Computed values

Calculations on Zr2CI2 (P-3m1, No. 164) with r2SCAN+D4 yield an E_exfol of 14.5 meV/Å^2.
Calculations on MoNS (R-3m) (orbitals: Mo N S) with r2SCAN+rVV10 yield an E_exfol of 25.9 meV/Å^2, a Mo s contribution to the monolayer valence band maximum of 0.00 %, a Mo d character at the valence band maximum of the free-standing monolayer of 57 %, a N s contribution to the monolayer valence band maximum of 0.00 %, a N p-orbital character of the VBM in the freestanding monolayer of 22 % and a S s contribution to the monolayer valence band maximum of 0.00 %.